Simulation summary

With r2SCAN+rVV10, we obtain for the (10-2) C$_{12}$As$_4$N$_{12}$BrF$_{31}$ surface in P1 an E$_{surf}$ of 0.11 J/m^2.
With DFT (r2SCAN), we obtain for the (20-1) Ni$_7$PdSi$_8$ surface in P-1 (treated as non-magnetic) an E$_{surf}$ of 1.79 J/m^2.
With DFT (r2SCAN), we obtain for the (100) TmZrGa$_4$ surface in C2/m an E$_{surf}$ of 1.23 J/m^2.
With DFT (r2SCAN), we obtain for the (100) Y$_3$Ni$_2$RhSb$_3$ surface in Imm2 (treated as non-magnetic) an E$_{surf}$ of 1.27 J/m^2.
Calculations on the (21-1) ZnBe$_4$Se$_5$ surface in C2 with r2SCAN+rVV10 yield an E$_{surf}$ of 0.66 J/m^2.
With DFT (r2SCAN), we obtain for the (111) Y$_2$ThSiON$_4$ surface in I4/mcm an E$_{surf}$ of 1.74 J/m^2.
With DFT (r2SCAN), we obtain for the (010) RuNbO$_4$ surface in P2$_1$/c an E$_{surf}$ of 1.43 J/m^2.
Calculations on the (11-20) aluminum arsenide surface in P6$_3$mc with r2SCAN+rVV10 yield an E$_{surf}$ of 0.93 J/m^2.